First-principles data

TaZr3CN3 (P4mm) by DFT-PBEsol => lowest zone-center optical phonon frequency (negative if imaginary) 118.6 cm⁻¹